Calculated properties

Compound & Space group & Case & Theory & Remark & ⁹¹Zr anisotropic hyperfine coupling constant b (A∥ = a + 2b) [MHz] \\
\hline
monoclinic zirconium dioxide & P2₁/c, #14 & C–H defect pair (C_{O}–Hᵢ), charge 0, spin 1/2, on the O site with 3 Zr at a mean 2.09 Å, about C1 symmetry, nucleus: Zr with 6 O at 2.10 to 2.24 Å, 1 C at 2.21 Å and 1 H at 2.25 Å, 2.21 Å from the atom with the most spin & PBEsol on HSE06 geometries & this charge is never the stable one; the isotropic part lacks core polarization & -4.44 \\
HZO & Pc, #7 & O–O defect pair (Oᵢ–Oᵢ), polar orthorhombic phase, Hf and Zr in alternate (001) planes, charge -1, spin 1/2, about C1 symmetry, nucleus: Zr with 9 O at 2.04 to 2.82 Å, 2.1 Å from the atom with the most spin & PBEsol on HSE06 geometries & this charge is never the stable one; the isotropic part lacks core polarization & -0.91 \\